Q: What does rev-vdW-DF2 give for the (1 1 0) surface of ordered Hf₀.₅Zr₀.₅Ag (P4mm) (d_slab = 12.1 Å)?
A: The work function φ is 4.39 eV.

Q: What does r2SCAN give for nickel replacing rhodium in Sr₃InRhO₆ (R3̄c) (1-in-4 replacement) (remark: doubtful: the run may have ended in a false, metastable or unconverged electronic or spin state)?
A: The computed widest band gap in the vicinity of the Fermi level is 1.901 eV and the computed gap between the highest occupied and lowest unoccupied levels is 0.000 eV.

Task: estimate the HSE03 result for Cr3Si-type V₃Pt.
Answer: bulk modulus B0 246 GPa

Q: What does PBEsol+DMFT give for a neutral oxygen vacancy (4-fold site) in VNbO₄ (P6̄m2) (supercell of 24 atoms)?
A: The highest long-lived on-site d-electron moment in the paramagnetic (PM) phase is 0.684 Bohr magnetons and the maximum instantaneous local moment of a d shell is 1.780 Bohr magnetons.

Task: estimate the r²SCAN+D3(BJ)-ATM result for a neutral zirconium vacancy in a sheet of ordered Zr₀.₅Ti₀.₅I₂ (36-atom supercell, elemental reference states) (remark: doubtful: it includes the strain energy of another functional's geometry).
Answer: formation energy 0.32 eV

Task: estimate the PBEsol result for Mg₃Rh₂Zn₄ (C2/m) (remark: without LO-TO splitting).
Answer: highest Γ-point phonon frequency 327 cm⁻¹

Q: What does PET-OMAD-S (machine-learned potential) give for lead replacing silver in beta-silver aluminium oxide (1-in-8 replacement)?
A: The substitutional energy is -0.70 eV.

Task: estimate the TM result for Cd substituting for Ga (next to 8 Ta) in Ta6Ga5 (P63/mmc) (1 in 20) (remark: doubtful: it includes the strain energy of another functional's geometry).
Answer: substitutional energy 1.93 eV

Q: What does r²SCAN+rVV10 give for iodine replacing tellurium (site 3 of 4) in NbMo₂Se₂Te₄ (P3m1) (1-in-16 replacement)?
A: The substitutional energy is 0.32 eV.

Q: What does r2SCAN give for selenium replacing iodine in a sheet of La₂GeI₂ (1-in-14 replacement)?
A: The a-axis lattice constant is 4.491 Å, the out-of-plane distance between the outermost atoms is 7.533 Å, the mean dopant–neighbour distance over the 3 closest atoms is 2.897 Å and the per-atom area change ΔA/A0 is -0.563 %.

Q: What does HISS give for Ti4Ni3PtGe4 (P-43m)?
A: The aggregate compressional wave velocity VP is 6.194 km/s, the vt (polycrystal) is 3.429 km/s and the Debye temperature from elastic constants is 459.3 K.

Q: What does RPA@r²SCAN give for NbCrB₈ (C2/m)?
A: The enthalpy of mixing ΔH_mix from the Immm end members CrB₄ and NbB₄ is 46.63 meV atom⁻¹.